With HSE06, we obtain for N at an interstitial site in ordered Mg0.75Cd0.25Te [P-43m] (ordered phase of the alloy) a dNN(N–Te) at q = +2 of 1.93 angstrom, a dNN(N–Te) at q = +1 of 1.93 angstrom, a dNN(N–Te) at q = 0 of 2.01 angstrom and a dNN(N–Mg) at q = -1 of 2.02 angstrom.